Computed values

Σ17 (223)[1-10] symmetric tilt grain boundary in rock-salt TiC | r2SCAN (remark: a lower structure may exist) | d_min(C-C): 1.40 Å | min. C-Ti interatomic distance, d_min: 2.01 Å | d_min(Ti-Ti): 2.89 Å